Calculated properties

gaseous SnH3Me (name: trihydrido(methyl)tin) was studied in CCSD(T)//ωB97X-D3(BJ) (remark: not checked against measurements), where its vertical ionization energy equals 10.66 eV and its adiabatic ionization energy equals 9.56 eV. Within r2SCAN+rVV10, the etch step (*O)3SiF + PF3(g) → (*O)2SiF2 + *OPF2 (PF3 breaking the Si-O back bond) on amorphous SiO2 surface bearing 4.1 OH per square nanometer (at the silicon atom that originally has one 1.58 Å Si-F bond and 1.60, 1.61 and 1.63 Å Si-O bonds, losing the 1.63 Å bond, 1.45 nm² per cell) (remark: one patch of a glass that a learned potential made; one site of one small amorphous model; the reference surface relaxed to a lower form; the surface is metastable, as it has a lower form; charges from the smooth valence density) is found to have a total Bader charge of the atoms that came from the gas (at the transition state) of -0.12 e and a total Bader charge of the atoms that came from the gas (with the products adsorbed) of -0.08 e. Within rev-vdW-DF2, Al(CH3CH(CH2)CH3)3Cl adsorbed on Al-terminated γ-TiAl(110) is found to have a shortest bond from adsorbate Cl to surface Al of 2.34 Å, a longest Al-C bond length within the adsorbate of 2.04 Å, a longest C-C bond length within the adsorbate of 1.55 Å and a Al-Cl bond length within the adsorbate of 2.40 Å. Zn_Ge substitutional impurity in free-standing monolayer GeSe with a puckered honeycomb lattice was studied in dielectric-dependent range-separated hybrid r2SCAN (remark: an unsure charge correction; such values missed their lab check), where its transition level above valence band (+2/0) equals -0.26 eV, its transition level below conduction band (+2/0) equals 2.91 eV and its transition level relative to the vacuum level (+2/0) equals -5.77 eV. the gas-phase reaction Hf(NMe2)3(OSiH3) → Hf(NMe2)2(OSiH3) + NMe2 was studied in a collision-limit estimate on r2SCAN-D4//PBE0-D3(BJ) (remark: not checked against measurements), where its log10 of an upper bound on the high-pressure rate constant in s⁻¹ (200 °C) equals -19.9, its log10 of an upper bound on the high-pressure rate constant in s⁻¹ (300 °C) equals -12.9 and its log10 of an upper bound on the high-pressure rate constant in s⁻¹ (400 °C) equals -8.0. Within r2SCAN+rVV10, the reaction Si-Si + NH3 → Si-NH2 + H-Si of one molecule with one Si-Si bond in x = 1.5 composition of a-SiOₓ modeled by Si44O66 (averaged over 3 representative bonds) (remark: barely checked against measurements; the glass is a bond-switching model; probably about 0.2 eV too low, to judge by coupled cluster on molecules; many such bonds gave no path; at some sites it includes the molecule's move from another atom, where it may react more easily) is found to have an activation barrier (from the molecule's lowest state beside the bond) of 3.06 eV. Within rev-vdW-DF2, Rh(CH3NC(CH3)NCH2)(CO)2 on the mixed Al/Rh termination of RhAl(110) (remark: some starts fell apart, so it may be short-lived) is found to have a C-C bond length within the adsorbate of 1.51 Å, a Rh-N bond length within the adsorbate of 2.18 Å, a longest Rh-C bond length within the adsorbate of 2.07 Å and a C-O bond length within the adsorbate of 1.18 Å. Within r2SCAN+rVV10, pseudomorphic Pd on Ir(111) (3 monolayers) is found to have a work function of 5.35 eV, a shortest distance from the first layer to substrate Ir of 2.74 Å, a Bader charge per atom of the first layer of 0.01 e, a magnitude of the top layer's Hirshfeld spin moment per atom of 0.17 μB and a top layer's d-band centre relative to the Fermi level of -1.88 eV.